Computed values

| compound | symmetry | case | experiment | theory | result |
|---|---|---|---|---|---|
| Y2NbReN6 | P21, no. 4 | - | - | r²SCAN | volumetric mass density 7.34 g/cm3; E_compound − E_competing phases 30 meV/atom; energy of cohesion 6.22 eV atom⁻¹ |
| OsCl5 | C2/m, no. 12 | - | - | r²SCAN+rVV10 | volumetric mass density 4.19 g/cm3; E_compound − E_competing phases -55 meV/atom; energy of cohesion 3.20 eV atom⁻¹ |
| LuMgBC2 | P4/nmm, no. 129 | - | - | r²SCAN | volumetric mass density 5.61 g/cm3; E_compound − E_competing phases 121 meV/atom; energy of cohesion 5.76 eV atom⁻¹; electronic DOS g(E_F) 0.02 per eV per atom |
| K2BaSrAs2 | P21/m | - | - | r²SCAN+rVV10 | volumetric mass density 3.60 g/cm3; E_compound − E_competing phases 11 meV/atom; energy of cohesion 3.03 eV atom⁻¹ |
| EuB2 | P6/mmm, no. 191 | - | - | r²SCAN | volumetric mass density 7.48 g/cm3; energy of cohesion 5.05 eV atom⁻¹; electronic DOS g(E_F) 0.69 per eV per atom |
| Ca2ScTaO6 | P21/c, no. 14 | - | - | GGA-PBE | volumetric mass density 5.36 g/cm3; E_compound − E_competing phases -22 meV/atom; energy of cohesion 6.69 eV atom⁻¹ |
| Fe2O3 | Pnnm, no. 58 | - | Fe2O3 (hematite, R-3c): density = 5.1 g/cm³ (natural mineral) | r²SCAN+U | volumetric mass density 4.09 g/cm3; E_compound − E_competing phases 120 meV/atom |
| NaIO3 | Pnma, no. 62 | - | density = 4.26 g/cm³ (orthorhombic, approximate) | r²SCAN+rVV10 | volumetric mass density 4.60 g/cm3; E_compound − E_competing phases -95 meV/atom; energy of cohesion 3.24 eV atom⁻¹ |
| Na2AgF4 | Cmce, no. 64 | - | - | r²SCAN | volumetric mass density 4.10 g/cm3; E_compound − E_competing phases 147 meV/atom; energy of cohesion 3.35 eV atom⁻¹; electronic DOS g(E_F) 0.70 per eV per atom |
| Y3BiSe6 | P21/m, no. 11 | - | - | r²SCAN+rVV10 | volumetric mass density 6.26 g/cm3; E_compound − E_competing phases 21 meV/atom; energy of cohesion 4.91 eV atom⁻¹ |
| Zr2ZnSb3 | P-4m2 | - | - | r²SCAN | volumetric mass density 7.51 g/cm3; E_compound − E_competing phases 3 meV/atom; energy of cohesion 4.01 eV atom⁻¹; electronic DOS g(E_F) 0.47 per eV per atom |
| LiBiO2 | C2/c, no. 15 | - | - | r²SCAN | volumetric mass density 6.08 g/cm3; E_compound − E_competing phases 55 meV/atom; energy of cohesion 3.93 eV atom⁻¹ |
| rock salt BeO | - | - | BeO (P63mc): cohesive energy = 1183.1 kJ/mol (298 K, enthalpy of atomisation at 298.15 K); BeO (α, P63mc): density = 3.01 g/cm³ | r²SCAN | volumetric mass density 3.51 g/cm3; E_compound − E_competing phases 504 meV/atom; energy of cohesion 5.79 eV atom⁻¹ |
| YPd2Si2 | I4/mmm, no. 139 | - | - | r²SCAN | volumetric mass density 7.01 g/cm3; energy of cohesion 5.31 eV atom⁻¹; electronic DOS g(E_F) 0.42 per eV per atom |
| TlHgF3 | Pnma, no. 62 | spin-unpolarized | - | r²SCAN+rVV10 | volumetric mass density 9.26 g/cm3; energy of cohesion 2.90 eV atom⁻¹ |
| PrCo4B | P6/mmm, no. 191 | - | - | GGA-PBE | volumetric mass density 8.29 g/cm3; E_compound − E_competing phases 35 meV/atom; electronic DOS g(E_F) 1.18 per eV per atom |
| V2CP MAX phase | P63/mmc | no spin | V2CP (P63/mmc): density = 5.38 g/cm³ (theoretical density from lattice parameters) | r²SCAN | volumetric mass density 5.46 g/cm3; energy of cohesion 5.87 eV atom⁻¹; electronic DOS g(E_F) 0.41 per eV per atom |
| PbPtF6 | R-3m, no. 166 | - | density = 7.98 g/cm³ (BaGeF6 type, powder) | r²SCAN+rVV10 | volumetric mass density 8.03 g/cm3; E_compound − E_competing phases 15 meV/atom; energy of cohesion 3.83 eV atom⁻¹ |
| ZrP2S6 | P42/m, no. 84 | - | - | GGA-PBE | volumetric mass density 2.52 g/cm3; E_compound − E_competing phases 8 meV/atom; energy of cohesion 4.18 eV atom⁻¹ |
| K2PtCl6-type Rb2ZrCl6 | - | - | density = 2.94 g/cm³ (298 K) | r²SCAN+rVV10 | volumetric mass density 3.10 g/cm3; E_compound − E_competing phases -133 meV/atom; energy of cohesion 4.07 eV atom⁻¹ |
| Co2CrSbO6 | R3 | - | - | r²SCAN+U | volumetric mass density 6.01 g/cm3; E_compound − E_competing phases 26 meV/atom |
| LiNbN2 | R-3m, no. 166 | - | - | r²SCAN | volumetric mass density 5.10 g/cm3; E_compound − E_competing phases 42 meV/atom; energy of cohesion 5.50 eV atom⁻¹ |
| Cs2TcI6 | Fm-3m, no. 225 | - | - | r²SCAN | volumetric mass density 4.75 g/cm3; E_compound − E_competing phases -84 meV/atom; energy of cohesion 2.69 eV atom⁻¹ |
| Ba3Mn4Ni2P6 | Fmmm | - | - | r²SCAN | volumetric mass density 5.19 g/cm3; E_compound − E_competing phases 54 meV/atom; energy of cohesion 4.18 eV atom⁻¹; electronic DOS g(E_F) 0.45 per eV per atom |
| CsLa2I5 | C2/m, no. 12 | - | - | r²SCAN+rVV10 | volumetric mass density 5.22 g/cm3; E_compound − E_competing phases 111 meV/atom; energy of cohesion 3.64 eV atom⁻¹; electronic DOS g(E_F) 0.42 per eV per atom |
| Pa3HfS4 | Pm-3m, no. 221 | - | - | r²SCAN | volumetric mass density 10.43 g/cm3; E_compound − E_competing phases 94 meV/atom; energy of cohesion 6.29 eV atom⁻¹; electronic DOS g(E_F) 1.05 per eV per atom |
| RbPaF6 | Cmme | - | - | r²SCAN | volumetric mass density 4.97 g/cm3; E_compound − E_competing phases -37 meV/atom; energy of cohesion 5.45 eV atom⁻¹ |
| K2PtCl6-type Tl2ZrCl6 | - | - | density = 4.65 g/cm³ | r²SCAN+rVV10 | volumetric mass density 4.85 g/cm3; E_compound − E_competing phases -81 meV/atom; energy of cohesion 3.88 eV atom⁻¹ |
| tetragonal CuFe2O4 | - | - | CuFe2O4 (spinel): density = 5.42 g/cm³ (293 K) | r²SCAN+U | volumetric mass density 5.36 g/cm3; E_compound − E_competing phases 101 meV/atom; electronic DOS g(E_F) 0.05 per eV per atom |
| LaB2O4Cl | P-1 | - | - | r²SCAN | volumetric mass density 3.98 g/cm3; E_compound − E_competing phases -7 meV/atom; energy of cohesion 6.58 eV atom⁻¹ |
| CsNiO3 | P63/mmc, no. 194 | - | - | r²SCAN | volumetric mass density 4.77 g/cm3; E_compound − E_competing phases 135 meV/atom; energy of cohesion 3.79 eV atom⁻¹; electronic DOS g(E_F) 0.65 per eV per atom |
| ErAgW2O8 | C2/m, no. 12 | - | - | HSE | volumetric mass density 8.46 g/cm3; E_compound − E_competing phases 7 meV/atom |